First-principles data

Tl2NaKTe4 (I422)
functional: DFT (r2SCAN)
volume: 34.1 Å³/atom

ReSrLi3N3 (R-3)
functional: DFT (r2SCAN)
theoretical band gap: 1.24 eV